| Crystal | Symmetry | System | Functional | Remark | Result | observed |
|---|---|---|---|---|---|---|
| CdZnS$_{2}$ | P3m1 | (11$\bar{2}$0) surface plane, 5.9 Å thick | PET-MAD-S 1.6+D3(BJ) (machine-learned potential) | - | γ$_{surf}$ 0.57 J m-2 | - |
| InAlO$_{3}$ | Cc | (010) surface plane, 12.3 Å thick | PBEsol+D3(BJ) | - | E$_{vac}$ − E$_{VBM}$ 6.56 eV | - |
| InAlN$_{2}$ | Pmc2$_{1}$ | (010) surface plane, 5.8 Å thick | GGA-PBEsol | - | E$_{vac}$ − E$_{VBM}$ 5.31 eV | - |
| gamma-indium monoselenide | - | - | optB88-vdW | - | reciprocal of the direction-averaged inverse hole effective mass 0.114 m_0 | hole mass 0.73 m_e (γ, in the basal plane, photoluminescence) |
| Na$_{2}$HCl | - | (11$\bar{2}$0) slab, parent-cubic {110} orientation, thickness of about 7 Å, with replacement of the outermost chlorine by fluorine | GGA-PBEsol | - | electron affinity 1.05 eV | - |
| beta-silicon carbide | - | (110) surface plane, H-capped slab of thickness 7.7 Å | optB88-vdW | doubtful: it includes the strain energy of another functional's geometry | surface energy γ relative to the bulk crystal and gas-phase H$_{2}$ 0.034 J m-2 | - |
| rock-salt sodium chloride | Fm$\bar{3}$m | (001) surface plane, 8.4 Å thick | DFT-LDA | - | E$_{vac}$ − E$_{VBM}$ 6.63 eV | NaCl (Fm-3m): ionisation energy 8.54 eV (photoelectric threshold) |
| Sn3Ge4Si3 | Cm | P substituting for Si (site 2 of 3), 1 in 9 | r²SCAN | doubtful: the k-mesh, or the interpolation on it, may be too coarse | substitution energy 0.02 eV | - |